{"formula": "NH3 adsorbed on Mo(110) with a precoverage of 2.7 CH2CHCH2 nm⁻²", "case": "lateral cell area: 1.12 nm²", "xc": "rev-vdW-DF2", "nearest surface Mo distance from adsorbate N [Å]": 2.31, "maximum N-H bond length within the adsorbate [Å]": 1.03}
{"formula": "amorphous Al2O3 film surface with an areal OH density of 7.2/nm²", "case": "reaction CH3S* + H2 → MeSH + H* at a full inhibitor layer of methanethiol (bound by MeSH + OH* → CH3S* + H2O; 4.5 per nm²), A = 1.11 nm², P = 10 Pa", "xc": "transition-state theory on r2SCAN+rVV10", "remark": "this method missed its lab check on layers' densities and losses; one patch of a glass that a learned potential made; the slab has a lower form", "Arrhenius Ea of the reaction from the adsorbed state at 250 °C [eV]": 1.50, "lg(A/s⁻¹) for the forward reaction of the adsorbed reactant, T = 250 °C": 10.4, "log10 of the first-order rate constant for reaction of the adsorbed species, in s⁻¹, at 250 °C": -4.1, "log10 of the reverse rate constant in s⁻¹ at 250 °C": 4.3, "EA (Arrhenius) for volatile product desorption at 250 °C [eV]": 0.53, "log10 of the pre-exponential factor for product desorption in s⁻¹ at 250 °C": 15.8}
{"formula": "two-atom system of uncharged Cl and K in free space", "case": "vs. Ecm, classical scattering on the repulsive part of V(r), lowest state found", "xc": "scalar-relativistic CCSD(T)", "remark": "not checked against measurements", "momentum transfer cross-section σmt at a collision energy of 100 eV [Å²]": 3.55, "momentum transfer cross-section σmt at a collision energy of 300 eV [Å²]": 2.02, "momentum transfer cross-section σmt at a collision energy of 1000 eV [Å²]": 0.885, "momentum transfer cross-section σmt at a collision energy of 3000 eV [Å²]": 0.382}
{"formula": "monoclinic hafnium(IV) oxide", "sg": "P2_1/c", "case": "Cu_Hf, M_tot = 2 μ_B at q = -1, M_tot = 1 μ_B at q = -2, metastable state at q = -1", "xc": "HSE06 + one-dimensional multiphonon theory", "remark": "the host also self-traps holes; from an extrapolated curve; near or past the s-wave limit, so it only shows fast capture; such values missed their lab check badly, and real capture can be far faster", "hole trapping cross-section at room temperature, direct multiphonon mechanism, trap charge -2 before capture [cm²]": 8.4e-14, "hole trapping cross-section at 150 K, direct multiphonon mechanism, trap charge -2 before capture [cm²]": 1.8e-13, "hole trapping cross-section at 450 K, direct multiphonon mechanism, trap charge -2 before capture [cm²]": 5e-14, "hole capture coefficient Cp at room temperature by direct multiphonon capture, initial charge state -2 [cm³/s]": 5.5e-07, "thermal activation energy of σp near 300 K, hole capture by the defect in charge state -2 [eV]": -0.03}
{"formula": "gas-phase dissociative electron attachment e⁻ + HfCp(NH2)3 → HfCp(NH2)2 + NH2⁻", "xc": "ωB97M-V//ωB97X-D3(BJ)", "remark": "not checked against measurements", "thermodynamic energy threshold E_thr at 0 K [eV]": 3.75}
{"formula": "low-density a-InGaZnO4 (ρ = 5.24 g/cm³)", "case": "Zn atom (bonded to 4 O; 3.93 Å from the defect) at interstitial H (charge -1; as H on metal; nearest metals In at 1.7 Å, Ga at 3.1 Å, Ga at 3.5 Å, Zn at 3.7 Å and Ga at 3.7 Å)", "xc": "r²SCAN", "remark": "such values missed their lab check; a learned potential made the glass; usually not the lowest form at this charge", "nuclear quadrupole coupling constant C_Q of ⁶⁷Zn [MHz]": 27.7, "η (EFG)": 0.87}
{"formula": "polar orthorhombic (Pca21) Hf0.5Zr0.5O2 with Al on 6.25% of the cation sites and compensating vacancies on 1.56% of the O sites", "case": "clamped to the polar phase's (001) plane at -3% biaxial strain, in its own lowest orientation, one quasi-random Hf15Zr15Al2O63 cell", "xc": "HSE06 on r2SCAN+rVV10 geometries", "remark": "not checked against measurements", "HOMO offset relative to the polar Pca2_1 film, with levels aligned at the anions [eV]": -0.18, "conduction-band offset relative to the polar Pca21 film (anion-aligned) [eV]": -0.32}
{"formula": "amorphous 4:2:3 indium-gallium-zinc oxide", "case": "In atom (bonded to 5 O; 2.87 Å from the defect) at an O vacancy holding two H (charge 0; as two H on metals; the missing O was bonded to 2 In and 2 Ga; nearest metals Ga at 1.7 Å, Ga at 2.2 Å, In at 2.4 Å, In at 2.4 Å and Zn at 3.6 Å)", "xc": "r²SCAN", "remark": "such values missed their lab check, which had only other elements; a learned potential made the glass", "¹¹⁵In nuclear quadrupole coupling constant (C_Q) [MHz]": -123, "η (EFG)": 0.70}
{"formula": "zinc-blende InAs", "sg": "F-43m", "case": "Hf on In's site, charge +1, no free-carrier scattering, 1e20 defects/cm³", "xc": "r2SCAN + T-matrix and Boltzmann transport", "remark": "this method missed its lab check on dopants that give free carriers; the host's gap nearly or wholly closes in this functional", "average phonon-defect scattering rate at 0.5 THz due to the mass difference only [ns⁻¹]": 0.022, "average phonon-defect scattering rate at 1 THz due to the mass difference only [ns⁻¹]": 0.93, "average phonon-defect scattering rate at 1.5 THz due to the mass difference only [ns⁻¹]": 16, "average phonon-defect scattering rate at 2 THz due to the mass difference only [ns⁻¹]": 7.0}
{"formula": "TiN (100), bare", "case": "reaction [C2H3O2]* + TiCl4 → Cl* + [C2H3O2]TiCl3* at a full inhibitor layer of acetic acid (bound by AcOH → C2H3O2* + ½ H2; 5.6 per nm²), A = 1.78 nm², P = 10 Pa", "xc": "transition-state theory on rev-vdW-DF2//r2SCAN+rVV10", "remark": "not checked against measurements; an unconfirmed saddle; the adsorbed precursor is ionized, so this holds only at about one per cell; the product can fall back, so it assumes a further step that takes 1 s; with estimated vibrations", "log10 of the net rate per site in s⁻¹ at 150 °C, for this reaction in the absence of competing ones": -13.7, "log10 of the net rate per site in s⁻¹ at 250 °C, for this reaction in the absence of competing ones": -13.8, "log10 of the net rate per site in s⁻¹ at 350 °C, for this reaction in the absence of competing ones": -13.8}
{"formula": "amorphous SiO2 surface model (OH coverage = 4.1 nm⁻²)", "case": "band of the bend of CH bonded to two C (the 6th highest in wavenumber of 6 such; one mode per cell) at the reacting site after the step O-H* + SiPh(OMe)3 → O-SiPh(OMe)2* + MeOH, A_cell = 1.5 nm²", "xc": "r2SCAN+rVV10", "remark": "such values missed their lab check in r2SCAN+rVV10; one small patch, and a learned potential made the glass; the product may have lower forms", "harmonic vibrational frequency [1/cm]": 879, "harmonic wavenumber with deuterium substituted for hydrogen [1/cm]": 683}
{"formula": "gaseous allyl", "case": "name: allyl radical", "xc": "binary-encounter-Bethe (BEB) theory on Hartree-Fock orbitals with an ωB97M-V threshold", "remark": "not checked against measurements", "energy of the electron-impact ionisation cross-section maximum [eV]": 74}
{"formula": "amorphous 1:4:1 indium-gallium-zinc oxide", "case": "In atom (bonded to 5 O; 3.26 Å from the defect) at interstitial H (charge -1; as H on metal; nearest metals Ga at 1.6 Å, Ga at 2.9 Å, Ga at 3.1 Å, In at 3.2 Å and In at 3.2 Å)", "xc": "r²SCAN", "remark": "not checked against measurements; a learned potential made the glass; usually not the lowest form at this charge; includes a lasting rearrangement of the glass; without the cell's charged background, about 0.2 eV higher per unit of positive charge; with the core hole its sign may differ", "initial-state ΔBE(In 1s) vs. the In mean in the defect-free film [eV]": -0.07, "In 1s binding energy shift in the initial-state approximation, relative to the same atom without the defect [eV]": -0.43}
{"formula": "reaction Ti(C6H6)2* → Ti(cyclo[CCHCHCHCHCH])(C6H6)* + H* on Al-terminated γ-TiAl(110)", "xc": "harmonic transition-state theory on optB88-vdW//rev-vdW-DF2", "remark": "the same calculation in rev-vdW-DF2 missed its lab check on barriers; the barrier may be too low, as DFT didn't follow the whole path", "200 °C forward rate constant, log10(k/s⁻¹)": 5.7, "300 °C forward rate constant, log10(k/s⁻¹)": 6.8, "400 °C forward rate constant, log10(k/s⁻¹)": 7.6, "log₁₀(k_−1/s⁻¹), reverse step, per site with θ = 1 for each reacting adsorbate, T = 300 °C": -3.1, "log10 γ at 300 °C, γ = reaction probability per gas-surface collision": -3.0}
{"formula": "initially bare Ru(0001), then modified (added Cl: 4.0 per nm²)", "case": "recoil ejection of Cl from the surface, kick along the outward normal to the Cl atom, which has 3 Cl-Ru bonds to the surface and is outermost, 0.76 nm² cell at 0 K, one trajectory after a recoil of 4.087 eV", "xc": "r2SCAN molecular dynamics", "instantaneous restoring force experienced by Cl at time 12.94 fs [eV/Å]": 2.03, "instantaneous restoring force experienced by Cl at time 24.23 fs [eV/Å]": 1.89, "instantaneous restoring force experienced by Cl at time 40.61 fs [eV/Å]": 1.41, "instantaneous restoring force experienced by Cl at time 61.39 fs [eV/Å]": 0.86, "instantaneous restoring force experienced by Cl at time 82.69 fs [eV/Å]": 0.50}
{"formula": "SiN:H (amorphous, H content 20 at.%, model Si44N62H26)", "case": "one Kr atom, TS structure at one cell's bottleneck, ring: 9 Si and 9 N, center to nearest atom of undisturbed glass: 1.71 Å, shortest contact: Kr–H 2.30 Å", "xc": "r2SCAN+rVV10", "remark": "the glass is a bond-switching model", "harmonic vibrational frequency of the guest's highest mode with the glass atoms frozen [1/cm]": 190, "2nd highest harmonic normal-mode frequency of the gas species with the glass network fixed [1/cm]": 140}